Calculated properties

Q: What does HSE give for Zn4BeS5 (I-4)?
A: The calculated energy gap is 3.88 eV.

Q: What does GGA-PBEsol give for Sc3SbSe2 (C2/c) (wavelength: 633, thickness: 10)?
A: The lowest principal plasma energy is 3.13 eV, the second-highest principal plasma energy divided by the highest is 0.91, the power reflection coefficient at 633 nm is 37 %, the plasmonic quality factor −ε_1/ε_2 at 633 nm is 0.00, the CIELAB L* is 68 and the redness (a*) is -1.